| Compound | Symmetry | Functional | Calculated bandgap [eV] |
|---|---|---|---|
| Cu2SiSe3 | No. 36 | DFT-HSE06 | 1.72 |
| RbKCuVSe4 | C2/c | DFT-HSE06 | 1.94 |
| BiVMoO7 | P-1 | DFT-HSE06 | 2.70 |
| ScKTe2 | No. 166 | DFT-HSE06 | 1.61 |